First-principles data

| Compound | Symmetry | Case | Theory | Result | experiment |
|---|---|---|---|---|---|
| monoclinic N₁₅Nb₅O₅Ta₂Zr₅ | No. 8 | - | r²SCAN | density ρ 6.09 g/cm3; formation energy with respect to competing phases 10 meV/atom; atomisation energy per atom 6.92 eV per atom | - |
| cubic AlN | No. 216 | temperature: 300, grain: 20 | Boltzmann equation in PBEsol | isotropic average of κ_ph at T = 300 K from the Peierls-Boltzmann equation at the PBEsol level 288.79 W/(m·K); lattice thermal conductivity along the least conductive direction at 300 K (BTE, PBEsol) 288.79 W/(m·K); PBEsol-BTE phonon thermal conductivity anisotropy factor (maximum/minimum) at T = 300 K 1.00; mean relative phonon linewidth at 300 K (BTE, PBEsol) 0.19 %; ratio of off-diagonal to total phonon thermal conductivity at 300 K in a PBEsol BTE calculation 0.52 %; mean phonon thermal conductivity κ_ph at 300 K and 20 nm grain size from the Boltzmann transport equation with PBEsol force constants 38.14 W/(m·K) | AlN (P63mc): thermal conductivity = 260 W/(m K) (substrate ceramic) |
| YRu2Sb | Fm-3m | - | HSE06 | calculated minimum direct band gap 0.20 eV | - |
| Be2NiO3 | P42/mmc | - | r²SCAN | magnetic moment per atom 0.00 μB/atom | - |
| CrGeTaN4 | P4122 | - | r²SCAN | magnetic moment per atom 0.00 μB/atom | - |
| NaAcS2 | I41/amd | - | HSE06 | calculated E_g 3.52 eV | - |
| TiPdSn | P63mc | - | r²SCAN | compression modulus 130 GPa | - |
| monoclinic InO₄W | No. 15 | spin-unpolarized | r²SCAN | calculated minimum direct band gap 1.78 eV | - |
| tetragonal Al₂Ca₃O₆ | No. 139 | - | r2SCAN+rVV10 | compression modulus 153 GPa | - |
| zinc-blende ZnS | F-43m | temperature: 300 | HSE06 | κ_L,c (300 K, BTE, HSE06) 35.37 W/(m·K) | thermal conductivity = 0.27 W/(cm K) (cubic, 300 K) |
| orthorhombic HgRa₂Sn | No. 51 | - | Boltzmann equation in r2SCAN | coherence fraction κ_C/(κ_P + κ_C) at 300 K from r2SCAN BTE calculations 13.42 %; average relative linewidth ⟨Γ/ω⟩ at 300 K from the r2SCAN phonon Boltzmann equation 4.96 % | - |
| β-As₂Te₃ | - | - | HSE06+D3 | calculated minimum direct band gap 0.28 eV; density ρ 6.83 g/cm3; formation energy with respect to competing phases 10 meV/atom | As2Te3 (C2/m): band gap = 1.0 eV (298 K), density = 6 g/cm³ (300 K) |